Simulation summary

parallel bilayer of H-WTe2 on HfS2 in AbC BcB stacking, sites labeled bottom to top, uppercase for anions and lowercase for cations, strained to the same lattice parameter | r2SCAN+rVV10 (remark: not checked against measurements; rough, as the gap is nearly or fully closed) | theoretical band gap 0.0 eV
yttrium-doped zinc blende ZnO, 12.5% of cation sites, with vacancy compensation on 6.25% of cation sites, zero stress, one Zn39Y6O48 special quasirandom structure (SQS) | HSE06 on r2SCAN+rVV10 geometries (remark: this method missed its lab check) | theoretical band gap (counting any defect levels) 2.7 eV
bilayer of α-In2Se3-type Al2Se3 (fourfold side down) in AbBcA BaAcB stacking, stacking written from the bottom layer up, anion sites capitalized | LDA (remark: not checked against measurements; rough, as the gap is nearly or fully closed) | theoretical band gap 0.1 eV
Be-doped wurtzite ZnO with Be on 25% of cation sites, (0001) film, +3% biaxial strain, Zn36Be12O48 SQS cell, homogeneous polarization switching via the h-BN-like structure | HSE06 on r2SCAN+rVV10 geometries | theoretical band gap (at the transition state) 3.5 eV